DFT results

When the point defect In$_{Ca}$ (11-fold site) in Ca$_3$SiO (space group Imma) (1/18 substitution) is calculated with SevenNet-l3i5 (machine-learned potential), the substitution energy E$_{sub}$ is 1.50 eV.
We ran r2SCAN+SOC on I substituting for S (site 1 of 2) in a sheet of Pt3TeS4Se (1 in 16) (remark: doubtful: it includes the strain energy of another functional's geometry) and found that its substitution energy E$_{sub}$ is 0.86 eV.
We ran PBEsol on Cl substituting for As (8-fold site) in WAs2 (space group C2/m) (1 in 24) and found that its substitution energy E$_{sub}$ is 1.36 eV.
When the point defect In$_{Au}$ in tetra-auricupride (AuCu) (1/16 substitution) is calculated with HSE06 (remark: doubtful: it relaxed to a cell whose proportions differ from the given one's by over 8%), the substitution energy E$_{sub}$ is -0.10 eV.
We ran PET-OMat-S (machine-learned potential) on Ag substituting for Ru in Ti3MoRu2 (space group P4/mmm) (1 in 8) and found that its substitution energy E$_{sub}$ is 1.79 eV.
We ran PET-OMat-S (machine-learned potential) on the point defect Mg$_{Zn}$ (next to 4 Se) in ordered Hg$_{0.25}$Zn$_{0.75}$Se$_{0.5}$Te$_{0.5}$ (space group P3m1) (1/12 substitution) and found that its substitution energy E$_{sub}$ is -1.18 eV.
When the point defect Fe$_{Ge}$ in lithium niobate-type zinc metagermanate (1/8 substitution) is calculated with r2SCAN+rVV10, the substitution energy E$_{sub}$ is 1.79 eV.
We ran LAK on the point defect N$_{O}$ (site 2 of 3) in Pb$_3$Hf$_2$SnO$_9$ (space group P3m1) (1/18 substitution) (remark: doubtful: it includes the strain energy of another functional's geometry) and found that its substitution energy E$_{sub}$ is 5.36 eV.
When the point defect Te$_{Cl}$ in a sheet of CaZnAsCl (1/8 substitution) is calculated with HSE06 (remark: doubtful: it includes the strain energy of another functional's geometry), the substitution energy E$_{sub}$ is 3.28 eV.
When the point defect Hg$_{Al}$ (5-fold site) in Al$_2$SiO$_5$ (space group Pnnm) (1/8 substitution) is calculated with mBEEF (remark: doubtful: it includes the strain energy of another functional's geometry), the substitution energy E$_{sub}$ is 10.06 eV.
We ran r²SCAN on Pt substituting for Rh in IrRhZnAl (space group F-43m) (1 in 8) (remark: doubtful) and found that its substitution energy E$_{sub}$ is -0.21 eV.
When the point defect Y$_{Pu}$ in rock-salt plutonium telluride (1/16 substitution) is calculated with r²SCAN, the substitution energy E$_{sub}$ is 0.42 eV.
We ran MACE-MPA-0 (machine-learned potential) on the point defect Cd$_{Pd}$ in V$_2$CoPd (space group P4/mmm) (1/8 substitution) and found that its substitution energy E$_{sub}$ is 1.16 eV.
We ran PBEsol on the point defect Mg$_{Zn}$ in RhPt$_3$Zn$_4$ (space group P4/mmm) (1/16 substitution) and found that its substitution energy E$_{sub}$ is -0.45 eV.
When the point defect Zn$_{Ga}$ (site 6 of 7) in Ga$_7$P$_6$As (space group R3m) (1/21 substitution) is calculated with PBEsol+D3(BJ) (remark: doubtful: it includes the strain energy of another functional's geometry), the substitution energy E$_{sub}$ is 0.84 eV.
When the point defect Al$_{Si}$ in CoPdSi (space group P4/nmm) (1/8 substitution) is calculated with PBEsol, the substitution energy E$_{sub}$ is 0.84 eV.
When the point defect Sb$_{Se}$ (next to 2 Nb and 1 Rh) in RhNbSe$_2$Te$_2$ (space group Pm) (1/8 substitution) is calculated with rev-vdW-DF2, the substitution energy E$_{sub}$ is 1.16 eV.
When the point defect Si$_{Sb}$ in Hf$_2$CSb (space group R$\bar{3}$m) (1/7 substitution) is calculated with HSE06, the substitution energy E$_{sub}$ is 0.36 eV.
When the point defect Co$_{Pd}$ in PtPd$_3$Ga$_4$ (space group R3) (1/12 substitution) is calculated with r²SCAN, the substitution energy E$_{sub}$ is 1.49 eV.
We ran r2SCAN+rVV10 on the point defect Mn$_{Hf}$ in cotunnite hafnium(IV) oxide (space group Pnma) (1/8 substitution) and found that its substitution energy E$_{sub}$ is 6.36 eV.
We ran HSE06 on the point defect Ag$_{Au}$ (14-fold site) in LaScAu$_4$In$_2$ (space group R$\bar{3}$m) (1/16 substitution) and found that its substitution energy E$_{sub}$ is 0.50 eV.
We ran PBEsol on Ga substituting for In in Cu2In (space group Fd-3m) (1 in 8) and found that its substitution energy E$_{sub}$ is 0.12 eV.
We ran r2SCAN+D3(BJ) on As substituting for Te (site 1 of 2) in Hf4SnSe8Te2 (space group P3m1) (1 in 6) and found that its substitution energy E$_{sub}$ is 1.07 eV.
When O substituting for N (next to 1 Al) in In3AlN3P (space group P3m1) (1 in 12) is calculated with r2SCAN+D4, the substitution energy E$_{sub}$ is -1.95 eV.